DFT results

We ran rMS-RPBEl on tetragonal Ti5Te4 (I4/m) and found that its density of states within about 0.4 eV of the Fermi level is 0.770 states/eV per atom.